Simulation summary

We ran r²SCAN on the Ge 3d core level of thortveitite-type Sc2Ge2O7 (reference: germanium, in space group 227) and found that its core-level-to-VBM binding energy difference is 28.17 eV, its binding energy shift ΔEB is -1.19 eV, its core-level binding energy shift due to initial-state effects is -2.33 eV and its relaxation contribution to the binding energy shift is 1.14 eV.

When the Hg 4f core level of HgCdTe2 (P-4m2) (reference: mercury, in space group 166) is calculated with r²SCAN, the core-level-to-VBM binding energy difference is 99.77 eV, the binding energy shift ΔEB is -0.13 eV, the core-level binding energy shift due to initial-state effects is -0.57 eV and the relaxation contribution to the binding energy shift is 0.44 eV.

When the O 1s core level of cation-ordered rock-salt Li3NbO4 (reference: IrO2, in space group 136) is calculated with r²SCAN, the core-level-to-VBM binding energy difference is 527.71 eV, the binding energy shift ΔEB is -2.29 eV, the core-level binding energy shift due to initial-state effects is -3.95 eV and the relaxation contribution to the binding energy shift is 1.66 eV.

When the O 1s core level of γ-Ni2SiO4 (reference: IrO2, in space group 136) is calculated with r²SCAN, the core-level-to-VBM binding energy difference is 529.83 eV, the binding energy shift ΔEB is -0.17 eV, the core-level binding energy shift due to initial-state effects is -2.10 eV and the relaxation contribution to the binding energy shift is 1.93 eV.

When the O 1s core level of YSc3O6 (Ia-3) is calculated with HSE, the core-level-to-VBM binding energy difference is 526.23 eV.

When the Si 2p3/2 core level of chalcopyrite MgSiAs2 (I-42d) is calculated with HSE, the core-level-to-VBM binding energy difference is 99.67 eV.

When the Sn 3d core level of chalcopyrite ZnSnAs2 (reference: white tin, in space group 141) is calculated with r²SCAN, the core-level-to-VBM binding energy difference is 485.63 eV, the binding energy shift ΔEB is 0.73 eV, the core-level binding energy shift due to initial-state effects is 0.18 eV and the relaxation contribution to the binding energy shift is 0.55 eV.

When the Sr 3d core level of α-SrSiO3 (reference: strontium, in space group 225) is calculated with r²SCAN, the core-level-to-VBM binding energy difference is 131.09 eV, the binding energy shift ΔEB is -3.11 eV, the core-level binding energy shift due to initial-state effects is -5.38 eV and the relaxation contribution to the binding energy shift is 2.27 eV.

When the Al 2p core level of Gd3Al5O12 (Ia-3d) (reference: aluminium, in space group 225) is calculated with r²SCAN, the core-level-to-VBM binding energy difference is 71.38 eV, the binding energy shift ΔEB is -1.32 eV, the core-level binding energy shift due to initial-state effects is -3.63 eV and the relaxation contribution to the binding energy shift is 2.31 eV.

We ran HSE on the O 1s core level of LiNbO3-type ZnTiO3 (R3c) and found that its core-level-to-VBM binding energy difference is 526.54 eV.

We ran HSE on the Cu 2p3/2 core level of chalcopyrite CuGaTe2 and found that its core-level-to-VBM binding energy difference is 930.19 eV.

We ran r²SCAN on the O 1s core level of Sn4(C2O4)(PO4)2 (P2_1/c) (reference: IrO2, in space group 136) and found that its core-level-to-VBM binding energy difference is 530.45 eV, its binding energy shift ΔEB is 0.45 eV, its core-level binding energy shift due to initial-state effects is -1.80 eV and its relaxation contribution to the binding energy shift is 2.25 eV.

When the Al 2p3/2 core level of rhombohedral perovskite LaAlO3 is calculated with HSE, the core-level-to-VBM binding energy difference is 70.86 eV.

When the O 1s core level of geikielite (MgTiO3) (R-3) is calculated with HSE, the core-level-to-VBM binding energy difference is 526.13 eV.

When the O 1s core level of red lead (Pb3O4) (reference: IrO2, in space group 136) is calculated with r²SCAN, the core-level-to-VBM binding energy difference is 528.07 eV, the binding energy shift ΔEB is -1.93 eV, the core-level binding energy shift due to initial-state effects is -2.58 eV and the relaxation contribution to the binding energy shift is 0.65 eV.

We ran HSE on the Ga 2p3/2 core level of Y3GaO6 (Cmc2_1) and found that its core-level-to-VBM binding energy difference is 1111.85 eV.